Computed values

- ZnMgO<sub>2</sub> in Pmc2<sub>1</sub>, silver dopant on a magnesium site (Ag<sub>Mg</sub>), 1 in 8: GGA-PBEsol ΔE<sub>sub</sub> 6.42 eV
- SnZrHfSe<sub>6</sub> in P3m1, arsenic dopant on a selenium site (As<sub>Se</sub>) (site 1 of 6), 1 in 24: r²SCAN (remark: doubtful: it includes the strain energy of another functional's geometry) ΔE<sub>sub</sub> 1.76 eV
- chalcopyrite copper gallium selenide, indium dopant on a gallium site (In<sub>Ga</sub>), 1 in 8: GGA-PBEsol ΔE<sub>sub</sub> 0.27 eV
- SnTiS<sub>4</sub> in P3m1, vanadium dopant on a tin site, 1 in 4: PBE+D3(BJ) (remark: doubtful) ΔE<sub>sub</sub> -0.72 eV
- In<sub>2</sub>TlNaC<sub>2</sub> in P-6m2, lead dopant on a thallium site (Pb<sub>Tl</sub>), 1 in 4: PET-OMat-S (machine-learned potential) ΔE<sub>sub</sub> 0.25 eV
- Al<sub>9</sub>NbTi<sub>2</sub> in C2/m, mercury dopant on an aluminum site (Hg<sub>Al</sub>) (site 1 of 4), 1 in 18: GGA-PBE (remark: doubtful: it relaxed to a cell whose proportions differ from the given one's by over 8%) ΔE<sub>sub</sub> 1.39 eV
- MoTiN<sub>2</sub> in C2/m, tungsten dopant on a molybdenum site (W<sub>Mo</sub>) (site 3 of 3), 1 in 8: PET-OMat-S (machine-learned potential) ΔE<sub>sub</sub> 0.35 eV
- MgZnTe2 in P3m1, N substituting for Te (next to 3 Mg and 1 Zn), 1 in 18: GGA-PBEsol ΔE<sub>sub</sub> 1.32 eV
- half-Heusler FeTiSb, zirconium dopant on a titanium site (Zr<sub>Ti</sub>), 1 in 8: GGA-PBE ΔE<sub>sub</sub> -0.12 eV
- NiCoSi<sub>4</sub> in R-3m, ruthenium dopant on a cobalt site (Ru<sub>Co</sub>), 1 in 4: GGA-PBEsol ΔE<sub>sub</sub> 0.97 eV
- SnTiS<sub>3</sub>Se in P3m1, antimony dopant on a tin site (Sb<sub>Sn</sub>), 1 in 4: PBE+D3(BJ) ΔE<sub>sub</sub> 0.98 eV
- Ge3N4 in I-43d, O substituting for N, 1 in 16: GGA-PBE (remark: doubtful) ΔE<sub>sub</sub> -0.83 eV
- C15 MgZn2 in Fd-3m, Hf substituting for Mg, 1 in 8: GGA-PBEsol ΔE<sub>sub</sub> -0.30 eV
- SnSiO4 in C2221, Al substituting for Sn, 1 in 4: GGA-PBEsol ΔE<sub>sub</sub> -1.94 eV
- HgZnTe2 in P3m1, Sb substituting for Te (next to 1 Hg and 3 Zn), 1 in 18: GGA-PBEsol ΔE<sub>sub</sub> 1.00 eV
- rock-salt titanium mononitride in Fm-3m, tungsten dopant on a titanium site (W<sub>Ti</sub>), 1 in 16: GGA-PBE (remark: doubtful: it includes the strain energy of another functional's geometry) ΔE<sub>sub</sub> 3.41 eV